DFT results

r²SCAN gives tetragonal UNa2SiO6 [I4_1/acd, No. 142] a first-neighbor distance r(Si–O) of 1.63 Å, a first-neighbor distance r(U–O) of 1.86 Å and a first-neighbor distance r(Na–O) of 2.30 Å.
r²SCAN gives orthorhombic ZnBa8 [Fmmm, No. 69] an occupation n_5p per Ba atom of 6.0, a Ba 5p-band center vs. EF (occupied states) of -14.77 eV, an occupation n_3d per Zn atom of 10 and a Zn 3d-band center vs. EF (occupied states) of -7.12 eV.
r²SCAN gives Sr2ScSnO6 [Fm-3m] a μ0M of 0.085 T and a spin polarization at the Fermi level of -94 %.
r²SCAN predicts that Ca3Pt8As [R3m] has an unscreened Drude ħω_p of 2.94 eV, a lowest of the three principal unscreened plasma energies of 2.71 eV, a Q_LSP (−ε′/ε″) at 633 nm of 0.05, an αs (opaque sample) of 40 %, a luminous transmittance of a 10 nm thick film of 22 % and a bandwidth of hyperbolic dispersion of 0.00 eV.
r²SCAN gives monoclinic Ac2LiSbO6 [C2/m, No. 12] an E(VB) − E(VB−1) of 0.17 eV.
r2SCAN+rVV10 predicts that trigonal Pb2AgCs3Br9 [P-3m1, No. 164] has a silver electric field gradient (Vzz) of 0.41 ×10²¹ V/m², an asymmetry parameter η of the Ag EFG tensor of 0.00, a lead electric field gradient (Vzz) of 0.69 ×10²¹ V/m² and an asymmetry parameter η of the Pb EFG tensor of 0.00.
r²SCAN predicts that monoclinic Ag5SeF2 [Cm, No. 8] has a 450 nm reflectance of 29 %, a 550 nm reflectance of 30 %, a 633 nm reflectance of 39 % and a 650 nm reflectance of 39 %.
r2SCAN+rVV10 shifted to the HSE06 gap predicts that triclinic C26H40P2 [P-1, No. 2] has a direct-transition absorption onset at α = 1 × 10⁴ cm⁻¹ of 4.50 eV, a calculated energy difference ΔE (absorption onset minus band gap) of 0.03 eV, a direct-transition absorption onset at α = 10 × 10⁴ cm⁻¹ of 4.66 eV, a direct absorption coefficient at 589 nm of 0.00 per μm and an ideal solar cell efficiency for a 0.5 μm thick absorber with direct absorption only of 0.0 %.
r²SCAN gives tetragonal MoW2V [P4/mmm, No. 123] a mean atoms-in-molecules (AIM) basin volume for V of 10.2 Å^3, a mean atoms-in-molecules (AIM) basin volume for W of 17.6 Å^3 and a mean atoms-in-molecules (AIM) basin volume for Mo of 15.0 Å^3.
r²SCAN gives rhombohedral InPt6Ba2As [R-3m, No. 166] an imaginary part of the dielectric constant due to interband transitions at 0.5 eV of 57, an imaginary part of the dielectric constant due to interband transitions at 0.75 eV of 32, an imaginary part of the dielectric constant due to interband transitions at 1 eV of 20, an imaginary part of the dielectric constant due to interband transitions at 1.25 eV of 17, an imaginary part of the dielectric constant due to interband transitions at 1.5 eV of 17 and an imaginary part of the dielectric constant due to interband transitions at 2 eV of 16.
r²SCAN predicts that monoclinic Sn3AlBa2 [Cm, No. 8] has an occupation n_5p per Sn atom of 3.2 and a Sn 5p-band center vs. EF (occupied states) of -2.43 eV.
r²SCAN predicts that NaBe2In3F8 [P-3m1] has an average electron effective mass of 0.50 m₀.